Calculated properties

Within r2SCAN, NiPd2 [I4/mmm] is found to have an interband contribution to ε2 at 3 eV of 9.8 and an interband contribution to ε2 at 5 eV of 4.9. SrCaSn2 [Pmc21] was studied in r2SCAN, where its interband contribution to ε2 at 3 eV equals 16 and its interband contribution to ε2 at 5 eV equals 5.5. Within r2SCAN, Sc4RhPt2 [R-3m] is found to have an interband contribution to ε2 at 3 eV of 7.2 and an interband contribution to ε2 at 5 eV of 11. tetragonal La₂PtCu₃Al₄ [P4̄m2] was studied in r2SCAN, where its interband contribution to ε2 at 3 eV equals 7.6 and its interband contribution to ε2 at 5 eV equals 8.6. orthorhombic ZrCrB₂ [Amm2] was studied in r2SCAN, where its interband contribution to ε2 at 0.5 eV equals 33, its interband contribution to ε2 at 0.75 eV equals 63, its interband contribution to ε2 at 1 eV equals 44, its interband contribution to ε2 at 1.25 eV equals 41, its interband contribution to ε2 at 1.5 eV equals 34 and its interband contribution to ε2 at 2 eV equals 27. Within r2SCAN, tetragonal TiCoPdZn [P4mm] is found to have an interband contribution to ε2 at 3 eV of 19 and an interband contribution to ε2 at 5 eV of 11. tetragonal V₂Cr₃ [I4/mmm] was studied in r2SCAN, where its interband contribution to ε2 at 0.5 eV equals 43, its interband contribution to ε2 at 0.75 eV equals 31, its interband contribution to ε2 at 1 eV equals 27, its interband contribution to ε2 at 1.25 eV equals 13, its interband contribution to ε2 at 1.5 eV equals 11 and its interband contribution to ε2 at 2 eV equals 26. tetragonal La₂AgAl [P4/mmm] was studied in r2SCAN, where its interband contribution to ε2 at 3 eV equals 10 and its interband contribution to ε2 at 5 eV equals 4.4. Within r2SCAN, tetragonal TaZnGa₂ [P4/mmm] is found to have an interband contribution to ε2 at 0.5 eV of 45, an interband contribution to ε2 at 0.75 eV of 38, an interband contribution to ε2 at 1 eV of 27, an interband contribution to ε2 at 1.25 eV of 17, an interband contribution to ε2 at 1.5 eV of 17 and an interband contribution to ε2 at 2 eV of 13. cubic NbZn₇ [Fm3̄m] was studied in r2SCAN, where its interband contribution to ε2 at 3 eV equals 30 and its interband contribution to ε2 at 5 eV equals 6.8. Within r2SCAN, orthorhombic La₂Pd₆Si [Immm] is found to have an interband contribution to ε2 at 0.5 eV of 67, an interband contribution to ε2 at 0.75 eV of 55, an interband contribution to ε2 at 1 eV of 30, an interband contribution to ε2 at 1.25 eV of 24, an interband contribution to ε2 at 1.5 eV of 24 and an interband contribution to ε2 at 2 eV of 16. Within r2SCAN, hexagonal HfRuSn [P6̄2m] is found to have an interband contribution to ε2 at 3 eV of 20 and an interband contribution to ε2 at 5 eV of 15.